Relaxed structures from a DFT study of these cases:
- an O vacancy with added NH near the interface of amorphous HfO2 on amorphous Al2O3
- an O vacancy near the interface of amorphous HfO2 on amorphous Al2O3

They can include metastable forms and reference structures, such as a clean host or a free molecule. Learned potentials proposed many of the starting structures, and made any amorphous part.

A periodic cell (Al52HHf40NO157, charge +4), relaxed in r2SCAN:
251
Lattice="11 0 0 0 11 0 0 0 23.3476" pbc="T T T"
O 6.668 2.713 0.002
Al 3.321 7.154 0.05
O 0.762 4.52 0.151
Hf 0.053 6.559 0.209
Hf 4.717 2.307 0.444
Hf 1.207 9.507 0.372
O 9.696 3.093 0.536
O 2.453 0.17 0.551
O 3.749 5.466 0.596
O 7.034 7.307 0.602
Hf 8.209 1.835 0.839
Hf 4.533 9.994 0.972
O 10.011 8.178 1.196
Hf 8.075 8.94 1.173
O 1.666 7.613 1.281
O 4.423 7.806 1.371
O 7.559 5.07 1.515
O 8.521 10.95 1.526
O 0.983 1.919 1.667
Hf 5.475 5.83 1.752
O 5.137 3.771 1.935
O 4.468 1.162 2.031
O 6.258 9.789 1.965
Hf 0.127 3.763 2.104
O 10.323 5.724 2.081
O 0.867 9.831 2.393
Hf 2.337 0.692 2.721
O 7.199 1.8 2.744
O 3.448 9.925 2.654
O 1.75 4.335 2.976
Hf 3.07 7.965 3.109
Hf 10.893 8.06 3.072
O 8.393 9.023 3.241
Hf 8.482 5.293 3.269
O 6.688 6.527 3.442
Hf 7.323 10.86 3.429
O 9.558 3.507 3.475
O 4.139 6.293 3.5
Hf 5.263 2.612 3.619
O 1.442 6.971 3.753
O 3.448 1.768 4.112
O 7.026 3.991 4.235
O 9.519 6.951 4.2
O 8.977 0.493 4.433
O 1.209 0.852 4.385
Hf 2.559 5.169 4.533
O 4.433 4.156 4.589
Hf 8.36 2.459 4.829
Hf 7.577 7.924 4.771
O 10.897 8.975 4.939
O 3.283 8.55 4.994
O 6.392 1.528 5.115
O 6.695 9.81 5.205
Hf 5.703 5.579 5.314
Hf 10.753 10.96 5.335
O 1.826 3.53 5.527
O 7.798 5.939 5.569
O 5.783 7.562 5.805
Hf 2.553 1.597 5.972
O 4.122 0.215 6.147
O 10.264 1.999 6.066
O 10.087 5.114 6.13
O 1.358 6.089 6.135
Hf 4.658 9.25 6.146
Hf 10.49 7.183 6.159
O 8.719 8.373 6.381
O 3.824 5.673 6.598
O 8.122 3.107 6.721
O 1.385 10.97 6.746
O 4.192 2.745 6.776
Hf 0.677 4.155 7.011
Hf 5.591 1.289 7.168
O 6.281 5.035 7.29
Hf 8.339 5.01 7.25
O 9.852 10.607 7.288
Hf 7.827 9.838 7.413
O 7.654 0.819 7.529
O 0.76 8.155 7.515
Hf 2.526 6.942 7.72
O 1.556 2.4 7.823
O 5.812 10.149 7.807
Hf 9.412 1.724 7.866
O 3.653 8.689 7.899
Hf 4.617 4.229 8.077
O 9.372 6.609 8.143
O 10.043 3.755 8.348
Hf 0.643 10.034 8.31
O 1.524 5.292 8.485
O 5.89 2.706 8.727
O 3.991 0.961 8.79
O 4.089 5.967 9.247
O 8.337 9.29 9.266
O 10.808 0.822 9.36
Hf 4.293 10.055 9.438
Hf 2.173 1.72 9.635
O 3.342 3.488 9.572
O 8.502 2.43 9.711
O 2.119 10.487 9.668
Hf 9.536 7.607 9.859
O 7.808 5.17 10.004
O 2.193 7.283 10.025
O 5.775 8.534 10.022
O 0.007 8.885 10.024
H 8.168 1.764 10.337
Hf 9.831 3.99 10.336
Hf 2.36 5.154 10.33
O 5.826 0.086 10.489
O 0.965 3.649 10.534
Hf 5.319 2.143 10.62
Hf 4.495 7.231 10.827
O 10.357 5.961 10.889
Hf 7.192 9.694 10.998
O 5.276 4.085 11.108
N 7.86 4.682 11.146
O 3.619 9.038 11.22
O 3.56 1.548 11.269
Hf 10.326 0.551 11.354
O 8.377 7.883 11.442
Hf 1.569 8.837 11.458
O 8.309 0.384 11.562
O 1.203 1.348 11.665
O 10.051 2.637 11.798
O 3.263 5.961 12.026
O 6.059 6.648 12.084
Al 0.794 3.069 12.238
Al 6.193 4.906 12.243
O 10.98 9.943 12.295
O 6.472 2.135 12.488
Al 10.714 6.159 12.661
Al 2.727 1.186 12.787
O 1.065 7.346 12.762
O 0.547 4.666 13.036
Al 7.481 7.402 12.958
O 6.943 9.186 12.965
Al 8.136 1.44 13.146
O 8.989 6.071 13.325
O 2.134 10.444 13.266
O 2.157 2.857 13.388
O 4.257 0.672 13.646
O 9.889 0.804 13.576
Al 2.839 6.565 13.67
O 6.683 4.613 13.882
Al 5.651 1.64 14.036
O 3.548 8.193 13.985
Al 0.363 10.666 13.988
O 8.72 2.89 14.111
Al 8.409 4.596 14.251
Al 3.622 10.032 14.287
O 7.07 0.595 14.388
O 4.464 5.884 14.452
Al 6.864 9.856 14.621
Al 1.503 4.045 14.703
O 6.847 7.303 14.718
Al 10.208 2.116 14.935
O 0.833 1.18 14.989
O 1.98 5.788 15.05
Al 4.961 7.589 15.014
Al 5.436 4.64 15.183
O 5.228 9.514 15.219
O 5.276 2.849 15.326
O 10.776 9.647 15.272
O 10.8 3.83 15.371
O 8.178 9.268 15.65
O 3.079 10.791 15.798
O 8.434 5.204 15.901
O 2.402 3.178 16.007
Al 8.175 7.449 15.989
Al 2.205 1.324 16.097
O 9.949 7.108 16.171
O 9.527 1.23 16.288
Al 9.308 10.429 16.429
Al 10.245 5.206 16.504
Al 0.056 8.459 16.547
O 4.375 7.376 16.668
Al 2.269 6.255 16.813
O 5.878 4.919 16.914
Al 4.351 10.344 17.047
Al 5.514 2.425 17.125
O 1.646 7.932 17.148
O 5.321 0.759 17.256
O 7.252 2.874 17.381
Al 7.644 4.673 17.427
O 0.723 5.543 17.376
O 7.366 7.208 17.55
Al 8.479 1.652 17.623
O 10.344 9.689 17.68
O 8.039 10.961 17.716
O 2.517 1.546 17.79
Al 2.575 3.384 17.802
O 3.21 5.198 17.889
Al 5.618 7.658 17.866
O 9.6 4.402 17.996
O 5.547 9.38 18.052
O 2.983 10.082 18.24
O 4.424 3.183 18.405
Al 4.908 4.995 18.482
Al 2.143 8.66 18.701
Al 6.902 10.225 18.8
O 1.202 3.559 18.96
Al 0.187 5.049 19.068
O 9.131 2.065 19.176
O 7.633 5.143 19.151
O 5.352 6.598 19.224
Al 2.698 0.511 19.3
Al 10.713 10.384 19.277
Al 8.004 6.975 19.362
O 0.866 0.65 19.578
Al 8.846 3.847 19.645
O 9.724 6.927 19.555
O 7.585 8.806 19.633
O 0.717 9.003 19.695
O 1.122 6.274 19.998
O 3.087 7.92 19.963
O 6.72 0.433 20.157
Al 1.016 2.323 20.215
O 2.769 2.004 20.324
O 5.375 4.432 20.287
Al 3.992 3.222 20.429
O 9.455 10.76 20.426
Al 0.019 7.591 20.48
Al 8.294 1.28 20.589
O 10.306 4.242 20.57
O 3.797 10.649 20.592
Al 2.693 6.326 20.812
O 7.887 3.064 20.945
Al 5.699 6.079 21.028
O 3.004 4.556 21.16
O 7.296 6.919 21.171
Al 3.98 8.894 21.183
Al 5.303 0.315 21.305
Al 7.231 8.682 21.355
O 5.082 2.258 21.475
Al 6.408 3.487 21.696
O 5.652 9.367 21.652
O 4.322 6.976 21.762
O 0.488 2.417 21.922
O 0.087 8.142 22.197
Al 9.568 10.6 22.172
O 8.524 1.002 22.36
Al 10.385 3.864 22.36
O 6.296 5.084 22.501
O 1.947 6.378 22.472
O 8.406 9.3 22.518
O 9.456 5.562 22.723
O 3.111 8.952 22.836
Al 2.525 4.57 22.935
O 0.1 10.966 22.929
O 5.229 0.408 23.085
Al 7.76 5.848 23.193
Al 1.36 1.548 23.273
O 2.837 2.808 23.259

A periodic cell (Al52HHf40NO157, charge +3, net moment 1 μB), relaxed in r2SCAN:
251
Lattice="11 0 0 0 11 0 0 0 23.3476" pbc="T T T"
Al 3.312 7.156 0.064
O 0.762 4.495 0.165
Hf 0.065 6.534 0.279
Hf 1.208 9.479 0.316
Hf 4.704 2.249 0.438
O 9.676 3.081 0.523
O 2.453 0.14 0.565
O 3.768 5.447 0.562
O 7.088 7.23 0.638
Hf 8.18 1.833 0.783
Hf 8.05 8.921 1.046
Hf 4.503 9.981 1.044
O 10.028 8.203 1.15
O 1.753 7.611 1.247
O 4.409 7.82 1.389
O 8.595 10.967 1.455
O 7.501 4.97 1.586
O 0.98 1.906 1.67
Hf 5.415 5.797 1.8
O 6.322 9.799 1.808
O 5.085 3.72 1.94
O 4.429 1.089 2.029
O 10.204 5.604 2.023
Hf 0.062 3.721 2.128
O 0.865 9.934 2.317
O 7.093 1.761 2.621
Hf 2.331 0.688 2.745
O 3.449 9.883 2.822
O 1.698 4.386 2.939
Hf 10.661 8.446 3.107
O 8.476 9.058 3.146
Hf 2.918 7.949 3.167
Hf 8.493 5.287 3.32
Hf 7.42 10.888 3.322
O 3.974 6.262 3.393
O 9.562 3.482 3.547
O 6.616 6.48 3.461
Hf 5.302 2.562 3.624
O 1.147 7.278 3.751
O 3.472 1.796 4.125
O 9.477 7.015 4.141
O 7.092 3.977 4.311
O 1.247 0.851 4.426
O 8.964 0.565 4.495
O 4.533 4.156 4.548
Hf 2.648 4.996 4.496
Hf 7.519 7.969 4.701
O 6.333 9.759 4.666
Hf 8.397 2.518 5.031
O 10.775 9.195 4.985
O 6.453 1.59 5.191
O 3.234 8.219 5.273
Hf 5.806 5.56 5.388
Hf 10.761 0.134 5.48
O 1.835 3.48 5.545
O 7.853 6.036 5.58
O 1.452 6.037 5.929
O 5.817 7.57 5.856
Hf 10.663 7.209 5.982
Hf 4.744 9.32 6.016
Hf 2.619 1.618 6.051
O 10.187 5.121 6.12
O 4.165 0.254 6.167
O 10.336 2.082 6.181
O 8.558 8.674 6.208
O 3.962 5.595 6.529
O 1.431 0.064 6.832
O 4.296 2.782 6.824
O 8.224 3.229 6.884
Hf 0.758 4.216 7.069
Hf 5.687 1.32 7.202
Hf 2.741 7.084 7.24
O 6.38 5.035 7.297
Hf 8.475 5.191 7.346
O 1.006 8.234 7.263
O 9.937 10.663 7.445
O 7.754 0.879 7.526
Hf 7.965 9.884 7.592
O 5.921 10.148 7.653
O 9.681 6.984 7.771
O 1.759 2.531 7.892
O 3.754 8.745 7.892
Hf 9.487 1.812 8.042
Hf 4.753 4.26 8.133
O 1.777 5.489 8.352
Hf 0.703 9.965 8.351
O 10.162 3.862 8.465
O 6.033 2.715 8.782
O 4.084 1.001 8.858
O 4.221 6.059 9.297
O 0.045 0.906 9.387
O 8.294 5.606 9.385
O 8.451 9.259 9.377
Hf 4.342 10.059 9.418
Hf 2.174 1.746 9.719
O 2.158 10.471 9.69
O 3.736 3.531 9.801
Hf 9.483 7.377 9.775
O 8.847 2.173 9.947
O 0.133 8.617 9.882
O 5.804 8.568 10.045
Hf 2.482 5.201 10.22
Hf 9.329 4.126 10.324
O 5.935 0.101 10.392
O 1.303 3.604 10.473
Hf 5.335 2.033 10.604
O 2.329 7.2 10.655
O 10.432 5.887 10.88
Hf 4.476 7.354 10.9
Hf 7.296 9.667 11.055
O 6.007 4.232 11.222
O 3.663 9.212 11.212
Hf 10.157 0.998 11.292
O 3.565 1.489 11.339
N 7.318 3.993 11.418
Hf 1.522 8.995 11.431
O 8.413 7.816 11.451
O 8.258 0.321 11.754
O 1.14 1.466 11.765
O 10.162 3.089 11.951
O 10.886 10.165 12.025
O 3.588 5.608 12.121
Al 0.933 3.304 12.175
O 5.955 6.711 12.207
H 7.325 3.407 12.264
O 6.276 1.934 12.604
Al 10.66 6.199 12.608
Al 2.625 1.204 12.837
Al 5.256 5.216 12.811
Al 7.494 7.31 12.917
O 0.873 7.511 12.858
O 0.94 4.99 12.952
O 6.989 9.111 12.974
O 2.04 10.335 13.216
Al 7.995 1.267 13.296
O 8.964 5.957 13.297
O 2.228 2.95 13.399
Al 2.349 6.509 13.438
O 9.827 0.859 13.567
O 4.077 0.614 13.763
O 3.421 7.969 13.836
Al 0.246 10.658 13.81
O 6.546 4.47 13.891
Al 5.523 1.475 14.149
O 8.569 2.807 14.164
Al 8.282 4.531 14.203
Al 3.51 9.891 14.254
O 6.945 0.434 14.528
O 4.56 5.632 14.459
Al 6.791 9.658 14.635
Al 1.595 4.045 14.728
O 6.827 7.237 14.699
O 0.874 1.152 14.848
Al 10.21 2.129 14.845
Al 4.827 7.423 14.903
O 2.062 5.771 15.067
O 5.108 9.309 15.054
O 10.816 3.857 15.198
O 10.707 9.65 15.165
Al 5.48 4.425 15.336
O 5.247 2.65 15.506
O 8.135 9.193 15.691
O 3.027 10.653 15.827
O 8.406 5.145 15.864
O 2.377 3.099 16.023
Al 8.154 7.37 15.956
Al 2.167 1.24 16.06
O 9.941 7.072 16.115
O 9.614 1.24 16.259
Al 10.255 5.191 16.428
Al 9.279 10.422 16.37
Al 0.04 8.456 16.454
O 4.24 7.185 16.579
Al 2.355 6.251 16.799
O 5.875 4.855 16.994
O 1.603 7.905 17.132
Al 4.2 10.28 17.146
Al 5.546 2.261 17.29
O 0.745 5.498 17.313
O 7.261 2.828 17.43
Al 7.658 4.667 17.444
O 5.356 0.574 17.534
O 7.315 7.086 17.495
O 8.024 0.006 17.631
Al 8.568 1.669 17.593
O 10.351 9.689 17.604
O 2.549 1.454 17.76
Al 2.567 3.304 17.804
Al 5.54 7.505 17.757
O 9.596 4.391 17.946
O 3.196 5.095 17.901
O 5.45 9.222 17.894
O 2.869 10.022 18.3
O 4.421 3.085 18.461
Al 4.881 4.906 18.532
Al 6.721 10.31 18.59
Al 2.034 8.588 18.726
O 1.159 3.49 18.907
Al 0.2 5.01 19.001
O 9.188 2.052 19.167
O 7.637 5.124 19.163
O 5.272 6.542 19.177
Al 10.655 10.351 19.231
Al 2.628 0.475 19.334
Al 7.962 7.006 19.295
O 7.529 8.891 19.428
O 9.676 6.942 19.523
O 0.804 0.627 19.554
Al 8.84 3.834 19.644
O 0.625 8.969 19.706
O 1.094 6.248 19.966
O 3.03 7.897 19.974
O 6.671 0.426 20.091
Al 0.931 2.302 20.206
O 2.693 1.984 20.321
O 5.324 4.414 20.313
O 9.412 10.74 20.386
Al 8.251 1.247 20.523
Al 3.935 3.181 20.462
Al 10.962 7.539 20.493
O 10.315 4.21 20.551
O 3.751 10.639 20.582
Al 2.665 6.302 20.818
O 7.827 3.016 20.867
Al 5.714 6.099 21.004
O 7.232 7.028 21.01
O 2.95 4.525 21.154
Al 7.226 8.779 21.156
Al 3.965 8.873 21.166
Al 5.276 0.282 21.284
O 5.046 2.224 21.469
O 5.641 9.38 21.545
Al 6.379 3.481 21.654
O 4.313 6.961 21.747
O 0.47 2.401 21.933
Al 9.559 10.617 22.131
O 0.093 8.084 22.203
O 8.499 1.006 22.304
Al 10.4 3.866 22.363
O 6.406 5.098 22.419
O 8.379 9.305 22.418
O 1.938 6.349 22.476
O 9.467 5.544 22.72
O 3.121 8.954 22.816
Al 2.514 4.552 22.94
O 0.112 10.945 22.865
O 5.184 0.353 23.072
Al 1.359 1.529 23.278
O 6.627 2.718 23.305
O 2.835 2.783 23.252
Al 7.798 5.727 23.322

A periodic cell (Al52HHf40NO157), relaxed in r2SCAN:
251
Lattice="11 0 0 0 11 0 0 0 23.3476" pbc="T T T"
Al 3.317 7.159 0.057
O 0.761 4.513 0.154
Hf 0.06 6.557 0.231
Hf 1.179 9.504 0.369
O 2.415 0.167 0.542
Hf 4.698 2.279 0.46
O 9.675 3.099 0.534
O 3.761 5.447 0.552
O 7.125 7.265 0.617
Hf 8.172 1.853 0.814
Hf 4.526 9.988 1.003
O 10.072 8.232 1.131
Hf 8.092 8.945 1.097
O 1.698 7.6 1.261
O 4.428 7.808 1.36
O 8.592 10.981 1.428
O 7.512 4.979 1.593
O 0.979 1.938 1.678
Hf 5.404 5.791 1.833
O 6.325 9.804 1.809
O 4.428 1.101 2.012
O 5.084 3.732 1.957
O 10.262 5.691 2.039
Hf 0.096 3.771 2.151
O 0.859 9.868 2.361
O 7.071 1.758 2.6
Hf 2.332 0.693 2.744
O 3.426 9.901 2.676
O 1.689 4.377 3.045
Hf 2.983 7.954 3.141
Hf 10.772 8.193 3.099
O 8.495 9.033 3.147
Hf 8.47 5.271 3.362
O 4.006 6.249 3.376
Hf 7.384 10.884 3.365
O 9.567 3.484 3.521
O 6.64 6.488 3.455
Hf 5.285 2.587 3.676
O 1.293 7.066 3.82
O 3.442 1.815 4.091
O 9.509 6.961 4.17
O 7.091 3.949 4.3
O 9 0.501 4.422
O 1.263 0.791 4.43
O 4.502 4.198 4.574
Hf 2.606 5.11 4.61
Hf 7.568 7.968 4.722
O 6.4 9.73 4.717
O 10.868 9.053 4.939
Hf 8.425 2.449 5.005
O 3.31 8.422 5.024
O 6.487 1.515 5.097
Hf 10.774 0.008 5.447
Hf 5.809 5.575 5.41
O 1.884 3.497 5.6
O 7.879 5.996 5.562
O 5.882 7.562 5.873
O 4.195 0.181 6.005
Hf 2.625 1.527 6.052
O 10.31 1.965 6.094
O 10.253 5.088 6.146
Hf 10.726 7.158 6.079
Hf 4.72 9.246 6.09
O 1.494 6.023 6.213
O 8.617 8.625 6.235
O 4.01 5.736 6.563
O 4.286 2.681 6.697
O 8.265 3.186 6.833
O 1.424 10.921 6.801
Hf 5.655 1.222 7.207
Hf 0.839 4.139 7.189
O 6.378 4.893 7.222
Hf 8.511 5.134 7.315
O 7.779 0.837 7.406
O 1.056 8.178 7.381
O 9.943 10.593 7.406
Hf 7.962 9.853 7.593
O 5.945 10.134 7.682
O 1.623 2.343 7.826
Hf 2.691 6.966 7.755
O 9.74 6.957 7.819
O 3.823 8.687 7.93
Hf 9.511 1.765 7.993
Hf 4.646 4.198 7.999
O 2.3 4.96 8.379
Hf 0.677 9.921 8.377
O 3.888 0.772 8.535
O 10.116 3.812 8.489
O 5.984 2.603 8.701
O 8.253 5.64 9.292
O 0.003 0.811 9.36
O 8.43 9.282 9.407
O 3.737 3.164 9.549
O 4.697 5.662 9.547
Hf 4.292 10.097 9.545
Hf 2.201 1.656 9.675
O 2.094 10.393 9.743
O 2.589 7.02 9.81
Hf 9.395 7.314 9.839
O 8.794 2.025 9.871
O 0.102 8.53 9.951
O 5.777 8.624 10.09
H 6.79 4.664 10.256
O 5.888 0.172 10.405
Hf 9.062 4.001 10.365
O 1.439 3.562 10.537
Hf 2.932 4.862 10.494
Hf 5.43 2.276 10.683
Hf 4.519 7.274 10.845
N 7.038 3.994 10.994
O 10.222 5.808 10.959
Hf 7.232 9.727 11.072
Hf 10.119 0.945 11.24
O 3.61 1.254 11.199
O 3.52 9.036 11.264
O 8.33 7.876 11.498
Hf 1.416 8.968 11.471
O 1.123 1.402 11.693
O 8.237 0.319 11.813
O 10.095 2.981 11.822
O 4.455 3.902 11.78
O 3.22 6.171 12.087
O 5.997 6.506 12.111
O 10.864 10.136 12.088
Al 0.853 3.212 12.154
Al 5.915 4.718 12.277
Al 10.651 6.129 12.641
Al 2.673 1.191 12.718
O 6.344 2.053 12.66
O 0.935 7.421 12.782
Al 7.38 7.317 12.926
O 6.777 9.119 12.989
O 0.68 4.769 13.066
Al 7.988 1.397 13.279
O 2.009 10.435 13.256
O 2.132 2.846 13.405
O 8.928 6.04 13.381
O 9.83 0.938 13.562
Al 2.601 6.664 13.648
O 4.129 0.639 13.7
O 6.534 4.579 13.942
Al 0.235 10.752 13.85
Al 5.52 1.572 14.135
O 3.404 8.213 14.089
O 8.591 2.895 14.188
Al 8.26 4.598 14.243
Al 3.479 10.028 14.305
O 6.954 0.524 14.535
O 4.328 5.862 14.542
Al 6.753 9.762 14.644
Al 1.474 4.086 14.661
O 6.734 7.301 14.743
Al 10.166 2.175 14.902
O 0.763 1.197 14.987
Al 4.823 7.538 15.038
O 1.872 5.852 15.089
Al 5.295 4.595 15.211
O 10.676 9.69 15.167
O 10.755 3.872 15.343
O 5.116 9.497 15.302
O 5.155 2.786 15.433
O 8.111 9.235 15.66
O 3.001 10.809 15.829
O 8.362 5.236 15.907
O 2.33 3.219 16.008
Al 8.109 7.406 15.959
Al 2.135 1.357 16.063
O 9.898 7.129 16.161
O 9.489 1.264 16.259
Al 9.239 10.459 16.357
Al 10.206 5.231 16.477
Al 10.998 8.508 16.457
O 4.235 7.36 16.715
Al 2.232 6.29 16.815
O 5.796 4.915 16.933
Al 4.293 10.308 17.029
O 1.562 7.966 17.127
Al 5.452 2.38 17.196
O 5.277 0.708 17.415
O 7.186 2.877 17.408
Al 7.563 4.69 17.416
O 0.67 5.569 17.39
O 7.291 7.188 17.534
Al 8.454 1.682 17.588
O 10.31 9.745 17.607
O 7.98 0.002 17.656
O 2.468 1.566 17.767
Al 2.496 3.402 17.794
O 3.138 5.19 17.905
Al 5.54 7.626 17.852
O 9.555 4.406 17.976
O 5.472 9.338 18.054
O 2.922 10.081 18.236
O 4.361 3.179 18.44
Al 4.835 4.99 18.491
Al 2.069 8.668 18.686
Al 6.806 10.282 18.712
O 1.129 3.56 18.957
O 9.118 2.07 19.143
Al 0.125 5.066 19.059
O 7.59 5.159 19.134
O 5.257 6.588 19.212
Al 10.652 10.399 19.227
Al 2.653 0.522 19.273
Al 7.975 7.011 19.309
O 9.697 6.904 19.521
O 7.611 8.892 19.523
O 0.82 0.652 19.552
Al 8.8 3.857 19.618
O 0.629 9.003 19.659
O 1.085 6.266 20.005
O 3.011 7.94 19.966
O 6.674 0.448 20.118
Al 0.96 2.321 20.208
O 2.712 2.006 20.31
O 5.323 4.445 20.299
Al 3.943 3.218 20.42
O 9.425 10.793 20.399
Al 8.247 1.29 20.54
Al 10.977 7.582 20.467
O 10.251 4.233 20.571
O 3.742 10.662 20.572
Al 2.664 6.332 20.811
O 7.802 3.052 20.861
Al 5.703 6.105 21.009
O 7.235 7.011 21.026
O 2.953 4.55 21.142
Al 7.224 8.752 21.236
Al 3.944 8.905 21.167
Al 5.256 0.322 21.277
O 5.04 2.252 21.442
O 5.63 9.387 21.554
Al 6.361 3.501 21.662
O 4.301 6.98 21.737
O 0.467 2.42 21.925
O 0.08 8.107 22.169
Al 9.537 10.651 22.151
O 8.49 1.048 22.309
Al 10.376 3.874 22.373
O 6.382 5.113 22.436
O 8.386 9.327 22.438
O 1.942 6.371 22.472
O 9.448 5.549 22.731
O 3.104 8.957 22.824
Al 2.512 4.565 22.926
O 0.085 10.963 22.89
O 5.176 0.392 23.051
O 2.829 2.802 23.248
Al 1.343 1.551 23.287
O 6.619 2.73 23.301
Al 7.785 5.742 23.338
